Si: the Si(001) surface with 1 Al and 3 N added, structure 3d43af was studied in PBEsol, where its energy from the start equals -3.63 eV.